Computed values

## Na3TeF (#166), Sb atom occupying a Te lattice site (Sb_{Te}), 1 of 7 replaced
HSE06 results
theoretical largest Eg near the Fermi energy: 1.886 eV
theoretical E_LUMO − E_HOMO: 0.792 eV
total spin moment ms of the cell: 1 μ_B
largest atomic spin magnetic moment: 0.434 μ_B

## yttrium scandium aluminum nitride (YSc3Al2N6) (#8)
mTASK results
theoretical largest Eg near the Fermi energy: 1.442 eV
theoretical E_LUMO − E_HOMO: 1.442 eV

## monoclinic InTaO4, C atom occupying an O lattice site (C_{O}) (next to 1 In and 2 Ta), 1 of 16 replaced
DD-RSH-CAM results
theoretical largest Eg near the Fermi energy: 3.392 eV
theoretical E_LUMO − E_HOMO: 3.392 eV
total spin moment ms of the cell: 2 μ_B
largest atomic spin magnetic moment: 1.193 μ_B

## Ga2BP3 (Cm)
BEEF-vdW results
theoretical largest Eg near the Fermi energy: 1.007 eV
theoretical E_LUMO − E_HOMO: 1.007 eV

## CaInCl3 (Cmcm)
HSE06 results
theoretical largest Eg near the Fermi energy: 4.219 eV
theoretical E_LUMO − E_HOMO: 4.219 eV

## strontium cobalt niobium oxide (Sr2CoNbO6) (#225)
r²SCAN+rVV10 results
theoretical largest Eg near the Fermi energy: 1.592 eV
theoretical E_LUMO − E_HOMO: 1.592 eV

## CsB2TaO6 (#31), Hf atom occupying a Ta lattice site (Hf_{Ta}), 1 of 4 replaced
BEEF-vdW results
theoretical largest Eg near the Fermi energy: 3.627 eV
theoretical E_LUMO − E_HOMO: 0.262 eV

## Rb2MgCl2Br2 (#139), neutral Br vacancy (V_{Br}), 35-site supercell
HSE06 results
theoretical largest Eg near the Fermi energy: 3.979 eV
theoretical E_LUMO − E_HOMO: 0.870 eV
total spin moment ms of the cell: 1 μ_B
largest atomic spin magnetic moment: 0.068 μ_B

## ordered AgIn0.5Al0.5Te2 (#82), Ga atom occupying an In lattice site (Ga_{In}), 1 of 5 replaced
PBEsol results
theoretical largest Eg near the Fermi energy: 0.587 eV
theoretical E_LUMO − E_HOMO: 0.587 eV

## cadmium mercury telluride (Cd2HgTe3) (#5)
HSE12s results
theoretical largest Eg near the Fermi energy: 1.284 eV
theoretical E_LUMO − E_HOMO: 1.284 eV

## CaCuW2O8 (P-1), neutral Cu-on-W antisite, 36-atom cell
HSE06 results
remark: doubtful
theoretical largest Eg near the Fermi energy: 1.894 eV

## Cd4SSeTe2 (Amm2), neutral Te-on-S antisite, 32-atom cell
HSE06 results
theoretical largest Eg near the Fermi energy: 1.401 eV
theoretical E_LUMO − E_HOMO: 1.401 eV

## CuCo2As2O8 (#2)
HSE06 results
remark: doubtful
theoretical largest Eg near the Fermi energy: 2.810 eV

## MgCrF6 (R-3), Fe substituting for Cr, 1 in 4
HSE06 results
remark: doubtful: the run may have ended in a false, metastable or unconverged electronic or spin state
theoretical largest Eg near the Fermi energy: 2.913 eV
theoretical E_LUMO − E_HOMO: 2.913 eV
total spin moment ms of the cell: 8 μ_B
largest atomic spin magnetic moment: 2.005 μ_B

## Ag2CdSnS2Se2 (#5)
HSE06 results
theoretical largest Eg near the Fermi energy: 1.046 eV
theoretical E_LUMO − E_HOMO: 1.046 eV

## CuBC4N4 (#215), Mn atom occupying a Cu lattice site (Mn_{Cu}), 1 of 4 replaced
HSE06 results
theoretical largest Eg near the Fermi energy: 3.564 eV
total spin moment ms of the cell: 4 μ_B
largest atomic spin magnetic moment: 3.941 μ_B

## gadolinium indium oxide (Gd3InO6) (#36)
HSE06 results
theoretical largest Eg near the Fermi energy: 3.844 eV
theoretical E_LUMO − E_HOMO: 3.844 eV
largest atomic spin magnetic moment: 6.937 μ_B

## MgSiO3 post-perovskite, Ag atom occupying a Si lattice site (Ag_{Si}), 1 of 6 replaced
HSE06 results
theoretical largest Eg near the Fermi energy: 4.125 eV
theoretical E_LUMO − E_HOMO: 0.000 eV
measured: undoped MgSiO3 (enstatite, Pbca): band gap 8.8 eV (300 K, normal-incidence specular reflectance)

## Bi2Sb2Se3Te3 (C2/m), neutral Sb vacancy, 30-atom cell
HSE06+D3(BJ) results
remark: doubtful: the moment doesn't fit the electron count, so bands are partly filled on this k-mesh
theoretical largest Eg near the Fermi energy: 0.312 eV
theoretical E_LUMO − E_HOMO: 0.000 eV
total spin moment ms of the cell: 2.5 μ_B
largest atomic spin magnetic moment: 0.236 μ_B

## potassium lead zirconium telluride (K2PbZrTe4) (#10), Lu atom occupying a Zr lattice site (Lu_{Zr}), 1 of 4 replaced
r2SCAN results
theoretical largest Eg near the Fermi energy: 0.721 eV
theoretical E_LUMO − E_HOMO: 0.000 eV

## zinc-blende CdS (F-43m), I substituting for S, 1 in 16
r2SCAN results
theoretical largest Eg near the Fermi energy: 1.486 eV
theoretical E_LUMO − E_HOMO: 0.000 eV
measured: undoped CdS (sphalerite, F-43m): band gap 2.42 eV (298 K)

## potassium gold bromide (KAuBr6) (#2), Cs atom occupying a K lattice site (Cs_{K}), 1 of 4 replaced
HSE06 results
remark: doubtful: it relaxed to a cell whose proportions differ from the given one's by over 8%
theoretical largest Eg near the Fermi energy: 2.478 eV
theoretical E_LUMO − E_HOMO: 2.478 eV

## Al2B6N5P3 (P3m1)
HSE06 results
theoretical largest Eg near the Fermi energy: 0.858 eV
theoretical E_LUMO − E_HOMO: 0.858 eV

## manganese selenide (MnSe) (#129), Cl atom occupying a Se lattice site (Cl_{Se}), 1 of 16 replaced
r²SCAN+rVV10 results
theoretical largest Eg near the Fermi energy: 1.596 eV
theoretical E_LUMO − E_HOMO: 0.000 eV
measured: undoped MnSe (NaCl type, Fm-3m): band gap 2.5 eV

## potassium barium bismuth oxide (KBa2BiO) (#10), S atom occupying an O lattice site (S_{O}), 1 of 6 replaced
RS-DDH results
theoretical largest Eg near the Fermi energy: 0.814 eV
theoretical E_LUMO − E_HOMO: 0.814 eV

## 2H-ScCuO2 (#194), Cr atom occupying a Sc lattice site (Cr_{Sc}), 25% Cr doping
HISS results
theoretical largest Eg near the Fermi energy: 3.920 eV
theoretical E_LUMO − E_HOMO: 3.920 eV
total spin moment ms of the cell: 3 μ_B
largest atomic spin magnetic moment: 2.711 μ_B
measured: undoped ScCuO2 (phase not stated): optical gap 3.3 eV

## cesium palladium antimonide (Cs2PdSb2) (#15)
GW (G₀W₀@r²SCAN) results
theoretical largest Eg near the Fermi energy: 1.328 eV
theoretical E_LUMO − E_HOMO: 1.328 eV

## potassium magnesium silver sulfide (KMgAgS2) (#13), neutral O interstitial (O_{i}), 40-site supercell
LDA results
theoretical largest Eg near the Fermi energy: 2.114 eV
theoretical E_LUMO − E_HOMO: 2.114 eV

## BaVS2O8 (#148), neutral O vacancy (Vac_{O}) (3-fold site), 36-site supercell
r²SCAN0 results
theoretical largest Eg near the Fermi energy: 5.527 eV
theoretical E_LUMO − E_HOMO: 5.527 eV
total spin moment ms of the cell: 9 μ_B
largest atomic spin magnetic moment: 2.485 μ_B

## Li9NS3 (#221), neutral Li vacancy (V_{Li}) (8-fold site), 52-site supercell
HSE06 results
theoretical largest Eg near the Fermi energy: 3.575 eV
theoretical E_LUMO − E_HOMO: 0.000 eV

## InAl2P2Sb (#44), Si atom occupying an Al lattice site (Si_{Al}) (next to 4 P), 1 of 10 replaced
HSE06 results
theoretical largest Eg near the Fermi energy: 1.012 eV
theoretical E_LUMO − E_HOMO: 0.000 eV

## bismuth tantalum oxide (BiTaO4) (#30)
HISS results
theoretical largest Eg near the Fermi energy: 5.059 eV
theoretical E_LUMO − E_HOMO: 5.059 eV
measured: BiTaO4 (phase not stated): band gap 2.6 eV